We ran the study of adsorption in HSE06+D4 (starting from r2SCAN's structures) on an InKO2(10-14) slab [R-3m] and found that its adsorption energy of CO by HSE06+D4 is -0.76 eV. When the (0001) surface of Li2PaBr6 [P-31m] (slab: large) is calculated with the study of adsorption in HSE06+D4 (starting from r2SCAN+rVV10's structures), the adsorption energy of CO by HSE06+D4 is -0.13 eV. When a Cu2LaKSb2S6(120) slab [Pmn2_1] is calculated with the study of adsorption in HSE06+D4 (starting from r2SCAN+rVV10's structures), the adsorption energy of CO by HSE06+D4 is -0.93 eV. When a HfInAgS4(112) slab [P4_122] is calculated with the study of adsorption in HSE06+D4 (starting from r2SCAN+rVV10's structures), the adsorption energy of CO by HSE06+D4 is -0.71 eV. When a ZnBa2P2(100) slab [Ibam] is calculated with the study of adsorption in HSE06+D4 (starting from r2SCAN's structures), the adsorption energy of CO by HSE06+D4 is -0.41 eV. When the (0001) surface of Pt8AsTe7 [R3m] is calculated with the study of adsorption in HSE06+D4 (starting from r2SCAN's structures) (remark: on one of two sides that nearly tie), the adsorption energy of CO by HSE06+D4 is -0.19 eV and the adsorption energy of H less that of CO by HSE06+D4 is 0.11 eV. We ran the study of adsorption in HSE06+D4 (starting from r2SCAN+rVV10's structures) on a CoZnS2(110) slab [I-42d] (slab: large) and found that its adsorption energy of CO by HSE06+D4 is -0.92 eV. We ran the study of adsorption in HSE06+D4 (starting from r2SCAN's structures) on a HfMnO3(0001) slab [R-3] (slab: large) and found that its adsorption energy of CO by HSE06+D4 is -0.41 eV. When the (010) surface of Cu2ZnSiS4 [Pmn21] (slab: large) is calculated with the study of adsorption in HSE06+D4 (starting from r2SCAN's structures), the adsorption energy of CO by HSE06+D4 is -0.71 eV. We ran the study of adsorption in HSE06+D4 (starting from r2SCAN's structures) on a VNiCuO4(010) slab [Cmcm] and found that its adsorption energy of CO by HSE06+D4 is -0.75 eV, its adsorption energy of H2O by HSE06+D4 is -0.96 eV and its adsorption energy of CO less that of H2O by HSE06+D4 is 0.21 eV. We ran the study of adsorption in HSE06+D4 (starting from r2SCAN's structures) on the (100) face of lenaite (FeAgS2) and found that its adsorption energy of CO by HSE06+D4 is -0.23 eV. When a 3R-AlAgO2(0001) slab (slab: large) is calculated with the study of adsorption in HSE06+D4 (starting from r2SCAN+rVV10's structures), the adsorption energy of CO by HSE06+D4 is -1.73 eV. We ran the study of adsorption in HSE06+D4 (starting from r2SCAN+rVV10's structures) on a BeMgTe2(102) slab [I-42d] (slab: large) and found that its adsorption energy of CO by HSE06+D4 is -0.83 eV. When the (001) surface of PdSiSe3 [Pnnm] (slab: large) is calculated with the study of adsorption in HSE06+D4 (starting from r2SCAN+rVV10's structures), the adsorption energy of CO by HSE06+D4 is -0.81 eV. When an ilmenite-type MnNiO3(0001) slab [R-3] (slab: large) is calculated with the study of adsorption in HSE06+D4 (starting from r2SCAN's structures), the adsorption energy of CO by HSE06+D4 is -0.53 eV. We ran the study of adsorption in HSE06+D4 (starting from r2SCAN's structures) on a Ni5OF8(100) slab [Immm] and found that its adsorption energy of CO by HSE06+D4 is -0.79 eV. We ran the study of adsorption in HSE06+D4 (starting from r2SCAN+rVV10's structures) on a CoSbS(010) slab [Pca2_1] and found that its adsorption energy of CO by HSE06+D4 is -1.69 eV. We ran the study of adsorption in HSE06+D4 (starting from r2SCAN+rVV10's structures) on a Sn2OF2(110) slab [C2/m] and found that its adsorption energy of CO by HSE06+D4 is -0.14 eV. When the (001) surface of Ca4GeI4 [C2/m] (slab: large) is calculated with the study of adsorption in HSE06+D4 (starting from r2SCAN+rVV10's structures), the adsorption energy of CO by HSE06+D4 is -0.42 eV. When a BaLiP(001) slab [P4/nmm] is calculated with the study of adsorption in HSE06+D4 (starting from r2SCAN's structures), the adsorption energy of CO by HSE06+D4 is -0.53 eV. We ran the study of adsorption in HSE06+D4 (starting from r2SCAN+rVV10's structures) on a ScAcS3(100) slab [Pnma] (slab: large) and found that its adsorption energy of CO by HSE06+D4 is -0.67 eV. When an AgMg3PdP3O12(110) slab [C2/c] (slab: large) is calculated with the study of adsorption in HSE06+D4 (starting from r2SCAN+rVV10's structures), the adsorption energy of CO by HSE06+D4 is -0.91 eV. We ran the study of adsorption in HSE06+D4 (starting from r2SCAN's structures) on a Bi2CuSbO10Te2(010) slab [P-1] (slab: large) and found that its adsorption energy of CO by HSE06+D4 is -1.03 eV. We ran the study of adsorption in HSE06+D4 (starting from r2SCAN's structures) on a MgCuAgSiS4(110) slab [I-4] (slab: large) and found that its adsorption energy of CO by HSE06+D4 is -0.86 eV. When the (010) surface of OsRe2I9 [P21/m] (slab: large) is calculated with the study of adsorption in HSE06+D4 (starting from r2SCAN+rVV10's structures), the adsorption energy of CO by HSE06+D4 is -0.63 eV. We ran the study of adsorption in HSE06+D4 (starting from r2SCAN's structures) on an AlZn4CuS6(101) slab [C2] (slab: large) and found that its adsorption energy of CO by HSE06+D4 is -0.84 eV. We ran the study of adsorption in HSE06+D4 (starting from r2SCAN+rVV10's structures) on a Nb6I13F(010) slab [Cc] and found that its adsorption energy of CO by HSE06+D4 is -0.89 eV. We ran the study of adsorption in HSE06+D4 (starting from r2SCAN's structures) on the (0001) surface of Mo3Au2N2 [P63/mmc] and found that its adsorption energy of CO by HSE06+D4 is -0.66 eV. We ran the study of adsorption in HSE06+D4 (starting from r2SCAN's structures) on a Ruddlesden-Popper TiSr2O4(001) slab [I4/mmm] (slab: large) and found that its adsorption energy of CO by HSE06+D4 is -0.97 eV. When a Zr2InCuS6(001) slab [P-1] (slab: large) is calculated with the study of adsorption in HSE06+D4 (starting from r2SCAN's structures), the adsorption energy of CO by HSE06+D4 is -0.93 eV. We ran the study of adsorption in HSE06+D4 (starting from r2SCAN+rVV10's structures) on a Pu2Sr3O7(100) slab [Cmc2_1] (slab: large) and found that its adsorption energy of CO by HSE06+D4 is -1.17 eV. We ran the study of adsorption in HSE06+D4 (starting from r2SCAN's structures) on an IrLi2O3(001) slab [P2_1/m] (slab: large) and found that its adsorption energy of CO by HSE06+D4 is -1.08 eV.